Calculations on an O atom (bonded to 3 In and 1 Ga; 3.94 Å from the defect) at an O vacancy holding two H (charge 0; as two H on metals; the missing O was bonded to 4 In; nearest metals In at 2.1 Å, In at 2.2 Å, In at 2.6 Å, In at 2.6 Å and In at 3.3 Å) in amorphous mixed oxide of indium, gallium and zinc in the atomic proportions 4:2:3 with r2SCAN (remark: not checked against measurements; a learned potential made the glass; with the core hole its sign may differ) yield an initial-state oxygen 1s core-electron binding energy minus its mean value in the film without defects of 0.44 eV and an initial-state contribution to the O 1s binding energy shift, referenced to the same atom with no defect present of 0.22 eV.
With ωB97M-V//ωB97X-D3(BJ), we obtain for gaseous GaMe(OSiMe3) (name: methyl(trimethylsiloxo)gallium) a Ga 4s contribution to the orbital occupied by the extra electron at the optimized anion geometry of 32 %, a Ga 4p contribution to the orbital occupied by the extra electron at the optimized anion geometry of 27 %, a C 2p contribution to the orbital occupied by the extra electron at the optimized anion geometry of 19 %, an O 2p contribution to the orbital occupied by the extra electron at the optimized anion geometry of 7 %, a C 2s contribution to the orbital occupied by the extra electron at the optimized anion geometry of 4 % and a portion of the geometry-optimised anion's extra-electron orbital falling outside the shells occupied in the free atoms of 7 %.
With r2SCAN+rVV10//rev-vdW-DF2, we obtain for Al(N(CH3)2)F* decomposition to AlF* and N(CH3)2* on the Al termination of Al3Ta(110) (remark: the same calculation in rev-vdW-DF2 missed its lab check) a forward barrier Ea,fwd, referenced to the adsorbed reactant of 1.21 eV.
With harmonic transition-state theory on r2SCAN+rVV10//rev-vdW-DF2, we obtain for Mo(NH3)F5* → Mo(NH3)F4* + F* on the Mo/N-terminated β-Mo2N(001) surface (remark: the same calculation in rev-vdW-DF2 missed its lab check on barriers; may include the slab's own magnetism) a decadic logarithm of the forward rate coefficient in s⁻¹ at 200 °C of 13.0, a decadic logarithm of the forward rate coefficient in s⁻¹ at 300 °C of 13.1, a decadic logarithm of the forward rate coefficient in s⁻¹ at 400 °C of 13.1 and a log10 of the reverse rate constant in s⁻¹ at 300 °C, per site at unit coverages of -7.3.
With r2SCAN+rVV10, we obtain for the reaction O-H* + acetone → O-(acetone·H)* on model SiOCH: methylated a-SiO2, 2.8 Si-CH3 nm⁻², 1.4 OH nm⁻² (simulation cell cross-section 1.45 nm²) (remark: one patch of a glass that a learned potential made; the slab may have a lower form) a net Bader charge of the reacting H atom at the TS of 0.66 e and a net Bader charge of the reacting C atom at the TS of 0.86 e.
Calculations on Lu_Al at the 180° domain wall parallel to (10-10) in hexagonal wurtzite AlN (zigzag inversion domain boundary (IDB*), charge state q = 0, one defect per 93 Å² of wall, planar wall motion) with HSE06 on r2SCAN+rVV10 geometries (remark: not checked against measurements) yield an Eb (wall step through the defect, easier direction) of 3.183 eV, a barrier to the wall stepping through the defect in the less favorable direction of 3.296 eV, an overall barrier to wall passage through the defect, lower-barrier direction of 3.252 eV, an overall activation energy for the domain wall to cross the defect, harder direction of 3.296 eV and an activation energy for motion of an equal area of pristine domain wall of 3.071 eV.
Calculations on an isolated pair of neutral Rb and Lu atoms (lowest electronic state found, relative to the separate atoms) with scalar-relativistic Hartree-Fock (remark: not checked against measurements) yield an interaction energy at a separation of 0.35 Å of 8957.7 eV, an interaction energy at a separation of 0.4 Å of 6113.1 eV, an interaction energy at a separation of 0.45 Å of 4311.4 eV, an interaction energy at a separation of 0.5 Å of 3102.7 eV, an interaction energy at a separation of 0.6 Å of 1625.8 eV and an interaction energy at a separation of 0.7 Å of 912.0 eV.
With r2SCAN with HSE06 band edges, we obtain for Cl at an interstitial site in ZnO (remark: a lower state may be missing; a charge may not be stable) a ZPL energy for hole capture by the -1 charge state of 1.99 eV, a lattice relaxation energy for hole capture by the -1 charge state of 0.67 eV, a mean phonon energy ħω for hole capture at q = -1 of 35 meV, a HR factor S, lower limit (h⁺ capture, charge state -1) of 18.9, a classical barrier ΔEb for non-radiative hole capture in the -1 charge state of 0.65 eV and a spectral width of the emission at T = 300 K (h⁺ capture, initial q = -1) of 0.47 eV.
Calculations on a surface Ru atom (bonded to 2 H and 9 Ru; level with the adsorbate-free surface's top heavy atom; one of 3 alike) beside reacted (3-aminopropyl)triethoxysilane (turned into C9H24NO3Si (with H from the slab, with no bond to the surface)) on (0001) surface of ruthenium with every fcc hollow occupied by one hydrogen atom (at a coverage of 0.63/nm²) with PBEsol ΔSCF on r2SCAN+rVV10 geometries (remark: its lab check passed, but had no case like this; other products may be lower) yield a binding energy of the Ru 3d5/2 photoemission line (zero at the Fermi level, calibrated using one measured line) of 279.71 eV and a Ru 3d5/2 relative binding energy (substrate line set to zero) of -0.28 eV.
Calculations on an In atom (neighbours O at 2.10, 2.15, 2.16, 2.26 and 2.50 Å; H at 2.10 Å; nearest metal Zn at 3.22 Å; 2.1 Å from the defect) at an O vacancy holding two H (charge +1; as two H on metals; the missing O was bonded to 4 In and 1 Zn; nearest metals Zn at 1.9 Å, In at 2.4 Å, In at 2.6 Å, In at 2.8 Å and In at 2.8 Å) in amorphous In-Zn-O with In:Zn = 5:1 with LAK on r2SCAN geometries (remark: a learned potential made the glass; the structure isn't a minimum in HSE06; this form is never the stable one in HSE06) yield a s contribution to the local spin moment in the PAW sphere of -0.005 electrons, a p contribution to the atom's net spin in its projector augmented-wave (PAW) sphere of 0.005 electrons and a spin-up minus spin-down d occupation in the atom's PAW sphere of 0.013 electrons.
Calculations on Ru on Ga's site in zinc-blende GaSb (F-43m) with r2SCAN+rVV10 with HSE06 band edges (remark: a charge may not be stable) yield a minimum stable charge q_min of -1 e.
Calculations on the gas-phase reaction Ta(NMe2)5 + H2 → TaH(NMe2)4 + HNMe2 with PBE0-D3(BJ) yield a magnitude of the imaginary frequency at the transition state of 1041 cm-1, a R(H-H) at the transition state, bond breaking of 0.958 angstrom, an interatomic distance between tantalum and nitrogen in the transition state, for the bond that breaks of 2.225 angstrom, a d(N-H) of the forming bond in the transition state of 1.446 angstrom and a d(Ta-H) of the forming bond in the transition state of 2.055 angstrom.
Calculations on the gas-phase dissociation HfMeCl2⁻ → HfCl2 + CH3⁻ with ωB97M-V//ωB97X-D3(BJ) (remark: not checked against measurements) yield a dissociation energy D_0 of 4.01 eV.
With r2SCAN, we obtain for the (321) twin interface in C11b MoSi2 (remark: not checked against measurements) a grain-boundary energy γGB of 1.586 J m⁻² and an area-normalized excess volume of 0.24 angstrom.
Calculations on (cyclopentadienyl)tris(dimethylamido)hafnium adsorbed on a full inhibitor layer of methanesulfonic acid (bound by MeSO3H + NH2* → CH3SO3* + NH3; 3.4 per nm²) on non-crystalline Si3N4 with 4.3 surface NH2 and 4.3 surface NH per square nanometer (1.16 nm² surface unit cell, gas-phase pressure of 10 Pa) with transition-state theory on optB88-vdW//r2SCAN+rVV10 (remark: not checked against measurements; one patch of a glass that a learned potential made; the slab has a lower form; with estimated vibrations) yield a log10(θ) at adsorption-desorption equilibrium for the intact molecule, 250 °C, reactions ignored of -6.2.
With HSE06 on r2SCAN geometries, we obtain for a Zn atom (bonded to 4 O; 3.69 Å from the defect) at an O vacancy (charge 0; the missing O was bonded to 4 Zn; nearest metals Zn at 1.5 Å, Zn at 1.5 Å, Zn at 1.8 Å, Ga at 2.9 Å and Zn at 3.0 Å) in amorphous Ga-Zn oxide (Ga:Zn = 1:2) (remark: such values missed their lab check; a learned potential made the glass; the sign means little, as η is near 1) a ⁶⁷Zn quadrupolar coupling constant C_Q of 22.8 MHz.
Calculations on anatase TiO2 co-doped with 2 Al substituting for Ti and 2 interstitial Li per 8 formula units (stress-free P-4m2 cell, most stable atomic arrangement found) with r2SCAN+rVV10 (remark: not checked against measurements) yield a smallest of the lattice parameters a, b and c of 3.783 angstrom, an intermediate unit-cell length of 3.783 angstrom, a length of the longest unit-cell vector of 9.324 angstrom, a V per formula unit of 33.36 Å3 and a Δr_max from ideal atomic positions of 0.09 angstrom.
With ωB97X-D3(BJ), we obtain for the gas-phase oxidative addition of CH4 to Ru(dmbd)(CO)2 to give RuH(dmbd)(CH3)(CO)2 (dmbd: 2,3-dimethylbutadiene) a singlet TS entropy with respect to the isolated reactants (step 2 of 2, 298 K, 1 bar) of -149.2 J/(mol K) and a vibrational zero-point term in H(TS) − H(separated reactants) for elementary step 2 of 2 along the singlet route of -0.2 kJ/mol.
Calculations on Gd-doped monoclinic Hf0.5Zr0.5O2 (P21/c) with Gd on 12.5% of cation sites and charge-compensating vacancies on 3.12% of O sites (fully relaxed, single Hf14Zr14Gd4O62 SQS) with LDA yield an average low-frequency dielectric constant at constant strain of 18.3, a lowest principal clamped static permittivity ε^S of 15.6, an intermediate principal value of the clamped static dielectric tensor of 18.7 and a largest principal static εr at constant strain of 20.4.
With transition-state theory on rev-vdW-DF2//r2SCAN+rVV10, we obtain for the reaction [C6H5S]* + MoCl5 → Cl* + [C6H5S]MoCl4 at a full inhibitor layer of benzenethiol (bound by PhSH + OH* → C6H5S* + H2O; 2.7 per nm²) on amorphous Al2O3 with 7.2 OH per nm² (1.11 nm² cell, gas at 10 Pa) (remark: not checked against measurements; a higher saddle may lie on the way; a lower path may exist; from a constrained structure, not a true saddle; in the adsorbed product the ligand only bridges to the surface; one patch of a glass that a learned potential made; the slab has a lower form; the top may be a constrained point on the way into the layer; with estimated vibrations) a log10 of the net turnover frequency in s⁻¹ at 250 °C, neglecting competing reactions of 2.8, a log10 of the net turnover frequency in s⁻¹ at 400 °C, neglecting competing reactions of 2.1 and a log10 of the net turnover frequency in s⁻¹ at 550 °C, neglecting competing reactions of 1.6.
With r2SCAN+rVV10, we obtain for the reaction Zr(C2H5)3* + F* + Zn(C2H5)2(g) → Zr(C2H5)4* + ZnF(C2H5)(g) at a top Zr atom (originally bonded to 6 F) on (100)-oriented β-ZrF4 surface (1.54 nm^2 surface supercell) (remark: not checked against measurements) a ΔE of ligand uptake of 2.75 eV.
Calculations on HfO2 (polar orthorhombic, No. 29) doped with In and Ta on 3.12% and 3.12% of the cation sites respectively (fully relaxed, single Hf30InTaO64 SQS) with r2SCAN+rVV10 yield a mean Born dynamical charge of In of 3.69 e, a mean Born dynamical charge of Hf of 5.21 e, a mean Born dynamical charge of Ta of 6.20 e and a mean Born dynamical charge of O of -2.60 e.
Calculations on Al3Sc (Pm-3m) (0.2 at.% excess Al) with r2SCAN + dilute-defect thermodynamics (remark: this method missed its lab check on diffusion in compounds; no saddle was resolved above the path's highest minimum; the saddle point is unconfirmed) yield an Arrhenius activation energy of diffusion by Al interstitials at 300 °C, including defect formation and migration of 2.74 eV.
With HSE06-D3(BJ)//r2SCAN+rVV10, we obtain for MoO2Cl2 adsorbed on a full inhibitor layer of acetylacetone (enol) (bound by Hacac + OH* → C5H7O2* + H2O; 4.1 per nm²), less one molecule per cell, on native oxide of molybdenum, modeled as amorphous MoO3 with 4.1 OH per nm² (simulation cell cross-section 1.46 nm²) (remark: not checked against measurements; it binds more strongly between the inhibitors; one patch of a glass that a learned potential made; the inhibitor has turned some surface atoms into loose molecules, and may etch) a non-dissociative adsorption energy (negative if bound) of -0.73 eV.